Computed values

Formula & Case & Method & Remark & IE_v [eV] & Adiabatic ionization energy [eV] & Vertical electron affinity (VEA) [eV] & EA_ad [eV] & VDE of the anion [eV] \\
\hline
gaseous MgBr(OH) & name: bromo(hydroxo)magnesium & r²SCAN-D4//ωB97X-D3(BJ) & not checked against measurements & 9.96 & 10.05 & 0.32 & 0.84 & 1.67 \\